Calculated properties

LDA gives an I-for-Se substitution (I_Se) (site 2 of 2) in Pd2 S1 Se1 Te2 (space group P3m1) (1 in 6) (remark: doubtful: it includes the strain energy of another functional's geometry) an energy of substitution of -0.05 eV.